Simulation summary

Task: estimate the HSE06 result for pyrochlore Pb$_{2}$Gd$_{2}$O$_{7}$.
Answer: calculated direct band gap 2.26 eV

Q: What does r2SCAN give for a (101) slab of strontium zincate (SrZnO$_{2}$) (space group Pnma, no. 62) (remark: on (101), next to O and Sr)?
A: The activation energy for H$_{2}$ dissociation from the gas phase (this run's DFT functional) is 0.25 eV, the dissociation barrier of adsorbed H$_{2}$ with the functional used in this calculation is 0.35 eV, the transition-state energy for H$_{2}$ dissociation with the trial's functional is 0.25 eV and the E$_{ads}$(dissociated H$_{2}$, adjacent fragments, this run's functional) is 0.18 eV.

Q: What does r²SCAN+rVV10 give for Mg2SI2 (space group P-3m1)?
A: The crystal density is 4.15 g/cm³, the E$_{hull}$ (compound itself excluded from the hull) is 64 meV per atom and the cohesive energy (E$_{coh}$) is 3.27 eV per atom.

Q: What does a learned potential (on structures that it relaxed and DFT didn't) give for massicot (plumbous oxide) (ion: O, by: vacancy, directions: 1)?
A: The ML-potential V_O hopping barrier E$_{mig}$ for the easiest percolating pathway is 0.08 eV.

Q: What does r2SCAN give for RuTaO$_{4}$ (space group C2/m, no. 12) (without spin polarization)?
A: The E$_{f}$ is -2.1 eV per atom.

Task: estimate the r²SCAN+rVV10 result for the CsBiTe$_{2}$ (20$\bar{2}$3) surface (space group P6$_{3}$/mmc, no. 194).
Answer: γ$_{surf}$ 0.4 J/m2

Task: estimate the r2SCAN result for He$_{\mathrm{i}}$ in Hf$_{3}$Zr$_{6}$Pb$_{2}$C$_{6}$ (space group P$\bar{3}$1m, no. 162).
Answer: change in total magnetic moment of the cell on adding one He atom 0.74 μB

Q: What does r²SCAN+rVV10 give for Sr$_{2}$CaF$_{6}$ (space group P$\bar{3}$m1, no. 164)?
A: The net magnetic moment μ is 0.0 Bohr magnetons per atom.

Q: What does r2SCAN give for palladium monoselenide (PdSe) (space group P6$_{3}$/mmc, no. 194)?
A: The crystal density is 8.37 g/cm³, the E$_{hull}$ (compound itself excluded from the hull) is 90 meV per atom, the cohesive energy (E$_{coh}$) is 3.61 eV per atom and the DOS at the Fermi level is 0.46 per eV per atom.
Experiment gives PdSe (P42/m) a density of 7.8 g/cm³.

Q: What does r2SCAN give for Na$_{3}$H$_{5}$Se$_{4}$O$_{16}$ (space group P$\bar{1}$, no. 2)?
A: The crystal density is 3.07 g/cm³, the E$_{hull}$ (compound itself excluded from the hull) is 1 meV per atom and the cohesive energy (E$_{coh}$) is 3.57 eV per atom.

Q: What does r²SCAN+rVV10 give for the Ag$_{2}$CdSn$_{3}$Se$_{2}$S$_{6}$ (01$\bar{1}$2) surface (space group R$\bar{3}$m, no. 166)?
A: The γ$_{surf}$ is 0.5 J/m2.

Task: estimate the r2SCAN result for the Pd$_{2}$Pt$_{3}$Al$_{2}$ (011) surface (space group Ibam, no. 72).
Answer: γ$_{surf}$ 1.8 J/m2

Task: estimate the r²SCAN+rVV10 result for CdBe$_{3}$Se$_{4}$ (space group I$\bar{4}$2m, no. 121).
Answer: E$_{f}$ -0.8 eV per atom

Task: estimate the PBEsol result for the La$_{3}$Mg$_{3}$Ni$_{2}$Ga (10$\bar{1}$0) surface (space group P$\bar{6}$2m, no. 189) (without spin polarization).
Answer: work function 2.8 eV

Q: What does r²SCAN+D4 give for Li$_{3}$Ag$_{14}$HBr$_{18}$ (space group P31m, no. 157) (without spin polarization)?
A: The mean atomic volume is 27 Å^3/atom.

Task: estimate the G0W0 from r²SCAN result for reedmergnerite (NaSi$_{3}$BO$_{8}$).
Answer: quasi-particle gap from single-shot GW 9.08 eV